Computed values

* Rb$_2$PaPuO$_6$ (P4/mmm): r2SCAN meta-GGA m*$_{DOS}$ (electrons) 12 m0, CB effective density of states at 300 K 9.9e+20 cm⁻³, ΔE to next CB (same spin) 0.23 eV, m$_h$ 27 m0, density-of-states mass m$_d$* for holes 26 m0, N$_v$ at 300 K 3.3e+21 cm⁻³
* Ag$_2$Ni$_3$F$_8$ (C2/m): r2SCAN+U m*$_{DOS}$ (electrons) 0.34 m0, CB effective density of states at 300 K 4.9e+18 cm⁻³, ΔE to next CB (same spin) 3.94 eV, separation between E$_c$↑ and E$_c$↓ 0.11 eV, m$_h$ 14 m0, density-of-states mass m$_d$* for holes 8.6 m0